First-principles data

At the r²SCAN level, BaAg2SiF8 [P2/m] (remark: has imaginary modes) shows a softest phonon mode frequency (negative if unstable) of -19 cm⁻¹, an ω_max of 786 cm⁻¹ and a highest LO phonon frequency at Γ of 783 cm⁻¹.